We ran r²SCAN+rVV10 on Be2Ge2PSbAs2 in Pm (P1 order with 50% unlike pairs) (remark: doubtful: it includes the strain energy of another functional's geometry) and found that its energy relative to the C2 ordering is 59.12 meV atom⁻¹. When hexagonal vanadium nickel silicide VNiSi in P6_3/mmc is calculated with SevenNet-l3i5 (machine-learned potential), the Debye temperature from elastic constants is 544.3 K. When monoclinic Hg3PI3 in Pm is calculated with PET-OMAD-S (machine-learned potential), the Hill shear modulus is 5.71 GPa, the E_Hill is 15.37 GPa, the ν_VRH is 0.347, the aggregate compressional wave velocity V_P is 1.892 km/s, the transverse sound velocity v_t of the polycrystalline aggregate is 0.915 km/s and the Debye temperature from elastic constants is 93.37 K. When triclinic C8H26Al2N4 in P-1 (at a pressure of 1.5 GPa) is calculated with HSE06+D3(BJ), the effective mass of electrons is 1.04 m0.